First-principles data

Q: What does r2SCAN on HSE06 geometries give for Tc on Ge's site in rutile GeO2 (space group P42/mnm) (charge -1, spin 1, about D2h symmetry, nucleus: Ge with 6 O at 1.84 to 1.92 Å, 3.46 Å from the atom with the most spin, mean of 4 alike)?
A: The ⁷³Ge NQCC (eQV_zz/h) is 23.1 MHz and the net unpaired spin inside the atomic Voronoi polyhedron is 0.005 electrons.